First-principles data

LAK on r2SCAN geometries predicts that an O atom (bonded to 3 In and 1 Zn; 3.54 Å from the defect) at interstitial H (charge +1; as a hydroxyl; nearest metals Zn at 2.4 Å, In at 2.5 Å, In at 2.6 Å, In at 2.7 Å and In at 3.0 Å) in amorphous In-Ga-Zn oxide (In:Ga:Zn = 5:1:6) (remark: such values missed their lab check; a learned potential made the glass; the structure isn't a minimum in HSE06) has a quadrupole coupling C_Q of ¹⁷O of 2.94 MHz.

HSE06 on r2SCAN geometries predicts that an O atom (bonded to 3 Ga; to 4 Ga without the defect; 2.30 Å from the defect) at an O vacancy holding one H (charge +1; as H on metal; the missing O was bonded to 3 Ga; nearest metals Ga at 1.9 Å, Ga at 2.1 Å, Ga at 2.1 Å, Ga at 3.0 Å and Ga at 3.2 Å) in Ga2O3 in the amorphous state (remark: such values missed their lab check; a learned potential made the glass) has a quadrupole coupling C_Q of ¹⁷O of 4.60 MHz.

HSE06 on r2SCAN geometries gives an O atom (bonded to 2 Ga and 1 Zn; 3.32 Å from the defect) at an O vacancy (charge +2; the missing O was bonded to 3 Ga and 1 Zn; nearest metals Ga at 1.9 Å, Ga at 2.3 Å, Zn at 2.5 Å, Ga at 2.8 Å and Ga at 3.0 Å) in amorphous Ga-Zn-O with Ga:Zn = 5:1 (remark: such values missed their lab check; a learned potential made the glass; includes a lasting rearrangement of the glass) a quadrupole coupling C_Q of ¹⁷O of 5.55 MHz.

HSE06 on r2SCAN geometries predicts that an O atom (bonded to 3 In and 1 Ga; 2.48 Å from the defect) at an O vacancy holding one H (charge -1; as H on metal; the missing O was bonded to 3 In and 1 Ga; nearest metals Ga at 1.9 Å, In at 2.4 Å, In at 2.6 Å, In at 2.7 Å and In at 3.1 Å) in amorphous In-Ga-O with In:Ga = 1:1 (remark: such values missed their lab check; a learned potential made the glass; it may ionize in a larger cell; metals trap two of the electrons, and in HSE06 such forms are almost never as stable as charge +1; includes a lasting rearrangement of the glass; the sign means little, as η is near 1) has a quadrupole coupling C_Q of ¹⁷O of -2.79 MHz.